| compound | case | method | remark | activation energy from the adsorbed state [eV] |
|---|---|---|---|---|
| In2O3(111) (bixbyite, Ia-3, fluorinated surface, 3.4 F/nm²) | ligand transfer F* + SiCl2(CH3)2 → Cl* + SiFCl(CH3)2, which hands Cl to a top In atom (originally bonded to 3 O and 3 F), 1.78 nm² supercell | RPBE//r2SCAN+rVV10 | r2SCAN+rVV10 missed its lab check on barriers; the reagent may bind far more strongly at the surface's O | 1.32 |